DFT results

* H2O2 on α-quartz SiO2(0001) with 9.7 geminal silanols per nm², molecular adsorption, coverage 0.70 nm⁻²: r2SCAN+rVV10 length of the shortest O-H···O H-bond, measured from the surface H atom to the acceptor 1.67 Å, maximum change in O–H bond length upon adsorption 0.025 Å, maximum change in O–O bond length upon adsorption 0.002 Å